Calculated properties

- Ca₃Bi₂Ge₃O₁₂ (space group Ia3̄d): r²SCAN lattice thermal conductivity along the most conductive direction at 300 K (r2SCAN) 1.59 W/mK
- SrAl2O(BO3)2 (space group R-3c): r²SCAN lattice thermal conductivity along the most conductive direction at 300 K (r2SCAN) 2.37 W/mK